Within r²SCAN on HSE06 geometries, an Al$_{Y}$ center in C-type Y$_2$O$_3$ (charge +2, spin 1, on the Y site with 6 O at a mean 2.28 Å, about C2 symmetry, nucleus: Y with 6 O at 2.22 to 2.43 Å, 2.24 Å from the atom with the most spin, mean of 2 alike) is found to have a Voronoi spin population of the atom of -0.014 electrons. Within r2SCAN, C interstitial migration in rhombohedral perovskite AlLaO$_3$ (path: the lowest for long-range travel, charge -2) (remark: rough, as the host's stress is far from linear; a rival form or path lies close; not checked against measurements) is found to have an energy barrier to migration with the cell volume changed hydrostatically by -1.5% of 2.197 eV, an energy barrier to migration with the cell volume changed hydrostatically by +1.5% of 2.028 eV and a migration energy at +1% strain under uniaxial stress along [100], most favorable orientation of 2.062 eV. An O atom (neighbours In at 2.01 Å (which has 4 O), In at 2.14 Å (5 O), In at 2.24 Å (6 O); 2.52 Å from the defect) at an O vacancy (charge 0; the missing O was bonded to 2 In and 1 Ga; nearest metals In at 1.6 Å, Ga at 1.7 Å, In at 2.2 Å, In at 3.1 Å and Zn at 3.5 Å) in amorphous In-Ga-Zn oxide (In:Ga:Zn = 3:1:1) was studied in LAK ΔSCF on r²SCAN geometries (remark: not checked against measurements; a learned potential made the glass), where its E$_B$(O 1s) − ⟨E$_B$(O 1s, defect-free film)⟩ equals 0.03 eV. the dissociation of adsorbed N$_2$H$_4$ into adsorbed NH$_2$NH and H on Mo(321) with 1.2 preadsorbed ethylbenzene molecules per nm² (1.67 nm² cell, PhEt: ethylbenzene) was studied in RPBE//rev-vdW-DF2 (remark: the clean surface's cell may differ in width), where its ΔE$_a$,app (covered − clean), with gas-phase reference states equals 0.13 eV. Within HSE06 ΔSCF on r²SCAN geometries, a vacancy of Cd next to interstitial H in zinc-blende CdTe in F-43m (charge +1, atom: Te with 1 H at 1.67 Å and 3 Cd at 2.90 to 2.92 Å, 1.7 Å from the defect) (remark: such values missed their lab check, which had only other elements) is found to have a ΔE$_B$(Te 3d) relative to the perfect crystal of 1.15 eV. Within rev-vdW-DF2, cleavage of hydrogen from surface-bound CH$_2$CHCH$_2$, with CH$_2$CHCH and H both staying adsorbed, on NiAl(100) terminated by aluminum (remark: this method missed its lab check) is found to have an activation barrier relative to the adsorbed reactant of 1.28 eV. Within r2SCAN, an O atom (bonded to 1 Ga and 2 Zn; 3.15 Å from the defect) at an O vacancy with one H 2.1 Å away (charge +1; as H on metal; the missing O was bonded to 3 Ga; the metals nearest to the vacant site are Ga at 1.9 Å, Ga at 2.2 Å, Ga at 2.4 Å, Zn at 2.6 Å and Zn at 2.7 Å) in gallium zinc oxide (amorphous, 1 Ga per 2 Zn) (remark: not checked against measurements; a learned potential made the glass; without the cell's charged background, about 0.2 eV higher per unit of positive charge; with the core hole its sign may differ) is found to have an initial-state O 1s core-level binding energy shift relative to the O average in the defect-free film of -0.08 eV and an O 1s binding energy shift without final-state effects, relative to the same atom in the absence of the defect of -0.03 eV. Within rev-vdW-DF2, adsorbed SiH$_3$N(CH$_3$)$_2$ on the mixed Ru/Si-terminated (110) surface of CsCl-type RuSi with a precoverage of 14.4 Si atoms per nm² (0.97 nm² cell) (remark: this method missed its lab check on clean surfaces; it may split as it lands; it binds differently on the clean surface) is found to have a change in adsorption energy relative to the clean surface (positive = weaker binding) of 1.43 eV.